First-principles data

- Zn₄PdLa (Pmma, #51): DFT-r2SCAN nearest neighbours (Pd–Zn) 2.45 Å, nearest neighbours (La–Pd) 2.81 Å
- IrCa₂Ba (Cmcm, #63): r²SCAN+rVV10 quadrupole coupling size (Ca) 1.87 MHz, highest NQR line (Ca) 0.400 MHz
- SrFePtO6 (P312): DFT-r2SCAN electron effective mass 3.80 electron masses
- ZnIrNi₆ (P4/mmm, #123): DFT-r2SCAN plasma frequency 5.31 eV, rms Fermi velocity 4.03 ×10⁵ m/s, resistivity times mean free path 8.74 ×10⁻¹⁶ Ω m², lowest plasma frequency 4.92 eV, highest plasma frequency 5.50 eV, resistivity times mean free path along best axis 7.78 ×10⁻¹⁶ Ω m²
- C12H17NO3S (P-1): r²SCAN+rVV10 gap slope with pressure -45.7 meV/GPa, calculated gap slope with log volume 0.54 eV, calculated least direct gap slope with log volume 0.56 eV, hydrostatic bulk modulus 11.8 GPa
- CaRa₃F₈ (I4/mmm, #139): DFT-r2SCAN formation energy -4.06 eV per atom
- Mg₃EuSiN₄ (I4₁/a, #88): DFT-r2SCAN magnetisation 0.73 T
- RbMn(NO2)3 (R3): r²SCAN+U largest spin moment within a sphere 4.38 μB
- C18H10S2 (P21/c): r²SCAN+rVV10 field gradient Vzz (S) 16.8 ×10²¹ V/m², field gradient's asymmetry (S) 0.62, quadrupole coupling size (S) 28.2 MHz, highest NQR line (S) 15.0 MHz
- Ga₄In₂Mg (Cmmm, #65): DFT-r2SCAN colour CIELAB (L*) 94, colour CIELAB (a*) 0.00, colour CIELAB (b*) 0.00, colour CIELAB (C*) 0.00
- IrCoLaP₂ (I-4m2, #119): DFT-r2SCAN calculated band gap 0.00 eV
- Al₄IrRhSc₂ (Amm2, #38): DFT-r2SCAN colour CIELAB (L*) 77, colour CIELAB (a*) 2, colour CIELAB (b*) 6, colour CIELAB (C*) 6
- MoW₃Ta₄ (Pmmm, #47): DFT-r2SCAN interband ε2 (3 eV) 18, interband ε2 (5 eV) 21
- Mg2Pd3Sn (R-3m): DFT-r2SCAN colour CIELAB (L*) 85, colour CIELAB (a*) -3, colour CIELAB (b*) 11, colour CIELAB (C*) 11
- Al₁₁NiY (C2/m, #12): DFT-r2SCAN elastic constant (C11) 155 GPa, elastic constant (C12) 63.9 GPa, elastic constant (C13) 70.7 GPa, elastic constant (C22) 165 GPa, elastic constant (C23) 80.1 GPa, elastic constant (C33) 109 GPa
- Am₃NaI₈ (R-3m, #166): r²SCAN+rVV10 electrons per atom (filled shells, Am 6d) 1.6, electrons per atom (filled shells, Am 5f) 6.7, band centre from the Fermi level (filled shells, Am 5f) -0.40 eV, electrons per atom (filled shells, I 5p) 5.3, band centre from the Fermi level (filled shells, I 5p) -2.87 eV
- ScCuOS (R-3m, #166): DFT-r2SCAN electron mass (in the ab plane) 1.0 m_e, electron mass (along c) 6.6 m_e
- CuZr₃ (P4/mmm, #123): DFT-r2SCAN reflectance (450 nm) 55 %, reflectance (550 nm) 59 %, reflectance (633 nm) 64 %, reflectance (650 nm) 65 %
- Sn₃InSr₄ (Pmm2, #25): DFT-r2SCAN mean interband ε2 from 800 to 2500 nm 7.8
- Sc6ZnGa3 (P21/m): DFT-r2SCAN states at the Fermi level 0.68 per eV per atom
- ZnCu₂PtSc₄ (R-3m, #166): DFT-r2SCAN formation energy -0.60 eV per atom
- C₁₂H₈CdN₈ (C2/c, #15): r²SCAN+rVV10 shifted to the HSE06 gap refractive index at 589 nm (along c) 1.61, refractive index at 589 nm (along b) 2.00, refractive index at 589 nm (perpendicular to the bc plane) 2.43
- UThY₂As₄ (P2/m, #10): r²SCAN+rVV10 sizes of spin moments (with spin-orbit coupling, U) 2.26 μB
- Sc2W2C3 (C2/m): DFT-r2SCAN electrons per atom (filled shells, Sc 3d) 1.8, band centre from the Fermi level (filled shells, Sc 3d) -2.84 eV, electrons per atom (filled shells, W 5d) 4.8, band centre from the Fermi level (filled shells, W 5d) -3.77 eV, electrons per atom (filled shells, C 2p) 3.3, band centre from the Fermi level (filled shells, C 2p) -4.18 eV